Computed values

ZrO2 [Pca21], holes by r2SCAN with spin–orbit coupling -> Seebeck coefficient (1e+18 cm⁻³ doping, 600 K) 756 uV/K, Seebeck coefficient (1e+19 cm⁻³ doping, 600 K) 558 uV/K, Seebeck coefficient (1e+20 cm⁻³ doping, 600 K) 363 uV/K, Seebeck coefficient (1e+21 cm⁻³ doping, 600 K) 191 uV/K